Computed values

Crystal	Space group	Functional	Result
ZnLiPS4	I-4, tetragonal	DFT-HSE06	calculated minimum direct band gap 4.29 eV
In2Se5	I4/m, tetragonal	DFT-r2SCAN	volume per atom 28 Å³/atom